[r2SCAN] Au6ZnSn (C2/m, no. 12): volume-normalized absorption cross section of a small nanosphere in water (400–700 nm) = 20 μm²/μm³, volume-normalized absorption cross section of a small nanosphere in water (700–1350 nm) = 2.5 μm²/μm³
[r2SCAN] SrCo3Ge2 (P6_3/mmc, no. 194): volume-normalized absorption cross section of a small nanosphere in water (400–700 nm) = 21 μm²/μm³, volume-normalized absorption cross section of a small nanosphere in water (700–1350 nm) = 5.8 μm²/μm³
[r2SCAN] Y2RuGa3 (P6_3/mmc, no. 194): volume-normalized absorption cross section of a small nanosphere in water (400–700 nm) = 13 μm²/μm³, volume-normalized absorption cross section of a small nanosphere in water (700–1350 nm) = 4.2 μm²/μm³
[r2SCAN] Y2MgZn6 (P-3m1): volume-normalized absorption cross section of a small nanosphere in water (400–700 nm) = 22 μm²/μm³, volume-normalized absorption cross section of a small nanosphere in water (700–1350 nm) = 3.4 μm²/μm³
[r2SCAN] Ca3PtAu2 (Cmmm, no. 65): volume-normalized absorption cross section of a small nanosphere in water (400–700 nm) = 32 μm²/μm³, volume-normalized absorption cross section of a small nanosphere in water (700–1350 nm) = 8.6 μm²/μm³
[r2SCAN] HfIrSn (P-62m): volume-normalized absorption cross section of a small nanosphere in water (400–700 nm) = 8.3 μm²/μm³, volume-normalized absorption cross section of a small nanosphere in water (700–1350 nm) = 4.1 μm²/μm³
[r2SCAN] SrAuGa3 (I4mm, no. 107): volume-normalized absorption cross section of a small nanosphere in water (400–700 nm) = 18 μm²/μm³, volume-normalized absorption cross section of a small nanosphere in water (700–1350 nm) = 4.7 μm²/μm³
[r2SCAN] BaPdPtGa2 (I-4m2, no. 119): volume-normalized absorption cross section of a small nanosphere in water (400–700 nm) = 31 μm²/μm³, volume-normalized absorption cross section of a small nanosphere in water (700–1350 nm) = 5.3 μm²/μm³
[r²SCAN+rVV10] Sr2Pd4AgBi3 (P-4m2, no. 115): volume-normalized absorption cross section of a small nanosphere in water (400–700 nm) = 25 μm²/μm³, volume-normalized absorption cross section of a small nanosphere in water (700–1350 nm) = 8.8 μm²/μm³
[r2SCAN] Zr4CoRu3 (P4/mmm, no. 123): volume-normalized absorption cross section of a small nanosphere in water (400–700 nm) = 10 μm²/μm³, volume-normalized absorption cross section of a small nanosphere in water (700–1350 nm) = 4.7 μm²/μm³
[r2SCAN] ordered Hf0.5Zr0.5Fe (Fm-3m, no. 225): volume-normalized absorption cross section of a small nanosphere in water (400–700 nm) = 11 μm²/μm³, volume-normalized absorption cross section of a small nanosphere in water (700–1350 nm) = 4.4 μm²/μm³
[r2SCAN] CeMg (P4/mmm, no. 123): volume-normalized absorption cross section of a small nanosphere in water (400–700 nm) = 20 μm²/μm³, volume-normalized absorption cross section of a small nanosphere in water (700–1350 nm) = 5.3 μm²/μm³
[r2SCAN] Pd7AuTe2 (I4/mmm, no. 139): volume-normalized absorption cross section of a small nanosphere in water (400–700 nm) = 19 μm²/μm³, volume-normalized absorption cross section of a small nanosphere in water (700–1350 nm) = 5.5 μm²/μm³
[r2SCAN] La3Cu2 (P4/mbm): volume-normalized absorption cross section of a small nanosphere in water (400–700 nm) = 24 μm²/μm³, volume-normalized absorption cross section of a small nanosphere in water (700–1350 nm) = 3.7 μm²/μm³
[r2SCAN] CaLaRh4Ge4 (P4/mmm, no. 123): volume-normalized absorption cross section of a small nanosphere in water (400–700 nm) = 18 μm²/μm³, volume-normalized absorption cross section of a small nanosphere in water (700–1350 nm) = 6.4 μm²/μm³
[r2SCAN] Hf2Ir5GaB2 (P4/mbm, no. 127): volume-normalized absorption cross section of a small nanosphere in water (400–700 nm) = 11 μm²/μm³, volume-normalized absorption cross section of a small nanosphere in water (700–1350 nm) = 3.5 μm²/μm³
[r²SCAN+rVV10] Y4AuPTe2 (P2/m, no. 10): volume-normalized absorption cross section of a small nanosphere in water (400–700 nm) = 13 μm²/μm³, volume-normalized absorption cross section of a small nanosphere in water (700–1350 nm) = 15 μm²/μm³
[r²SCAN+rVV10] Sr4Au2Bi5 (P2/m): volume-normalized absorption cross section of a small nanosphere in water (400–700 nm) = 33 μm²/μm³, volume-normalized absorption cross section of a small nanosphere in water (700–1350 nm) = 4.1 μm²/μm³
[r2SCAN] TiNb3Sn2B2 (P3m1, no. 156): volume-normalized absorption cross section of a small nanosphere in water (400–700 nm) = 10 μm²/μm³, volume-normalized absorption cross section of a small nanosphere in water (700–1350 nm) = 6.2 μm²/μm³
[r2SCAN] HfNiBC (P4/nmm, no. 129): volume-normalized absorption cross section of a small nanosphere in water (400–700 nm) = 17 μm²/μm³, volume-normalized absorption cross section of a small nanosphere in water (700–1350 nm) = 6.3 μm²/μm³
[r2SCAN] Ba3Ag3Al8 (Immm, no. 71): volume-normalized absorption cross section of a small nanosphere in water (400–700 nm) = 14 μm²/μm³, volume-normalized absorption cross section of a small nanosphere in water (700–1350 nm) = 6.0 μm²/μm³
[r2SCAN] Ca3NiAl3Si2 (P-62m, no. 189): volume-normalized absorption cross section of a small nanosphere in water (400–700 nm) = 15 μm²/μm³, volume-normalized absorption cross section of a small nanosphere in water (700–1350 nm) = 4.6 μm²/μm³
[r2SCAN] Nb4BC2 (Cmcm, no. 63): volume-normalized absorption cross section of a small nanosphere in water (400–700 nm) = 13 μm²/μm³, volume-normalized absorption cross section of a small nanosphere in water (700–1350 nm) = 3.8 μm²/μm³
[r2SCAN] NiRhGa2 (P4/mmm, no. 123): volume-normalized absorption cross section of a small nanosphere in water (400–700 nm) = 19 μm²/μm³, volume-normalized absorption cross section of a small nanosphere in water (700–1350 nm) = 6.9 μm²/μm³